Simulation summary

Formula; Case; Functional; Total net spin on magnesium atoms [electrons]; Total net spin on oxygen atoms [electrons]; Total net spin on lead atoms [electrons]
B1 MgO; Pb_Mg defect, charge +1, spin 1/2, about Oh symmetry; r2SCAN on HSE06 geometries; 0.03; 0.69; 0.28